First-principles data

Within PBEsol, GaP in R-3m (remark: doubtful) is found to have a static permittivity of 13.8. In the lab, GaP (zincblende, F-43m) shows a static permittivity of 11.1 (300 K). monoclinic ScAlO₃ (scandium aluminate) in P2₁/m was studied in GAM, where its hole mass (harmonic mean over directions) equals 2.203 m_e, its shear modulus (Hill average) equals 74.03 GPa, its Young's modulus (Hill average) equals 189.1 GPa, its Poisson's ratio (Hill average) equals 0.277 and its longitudinal speed of sound in a polycrystal equals 8.581 km/s. Experiment gives ScAlO3 (perovskite, Pnma) a shear modulus of 140 GPa (isotropic aggregate) and a longitudinal speed of sound of 10.08 km/s (isotropic aggregate value). Within PET-OMat-S (machine-learned potential), rhombohedral Cd₂Mg₂S₃Se in R3m is found to have a lowest optical phonon at the zone centre (negative if imaginary) of 32.00 cm⁻¹. NaBaPbNbO6 in F-43m was studied in HSE06, where its volume equals 13.9 Å³/atom. orthorhombic Sc₄CSeS₂ in F222 was studied in r2SCAN, where its density of states within about 0.4 eV of the Fermi level equals 0.365 states/eV per atom and its energy relative to the I4/mmm order equals 17.66 meV/atom. Cd4S2SeTe in Pmm2 was studied in Stillinger-Weber (force field), where its volume equals 27.6 Å³/atom. orthorhombic Ru₃Mn in Pmmn (-1.2% biaxial strain in the (001) plane) was studied in r2SCAN, where its longest distance from Mn to its first shell of neighbours equals 2.717 Å and its strain normal to the (001) plane equals 0.875 %. cubic SnPtZr₆ in Pm-3 was studied in PET-OMAD-S (machine-learned potential), where its volume equals 20.4 Å³/atom.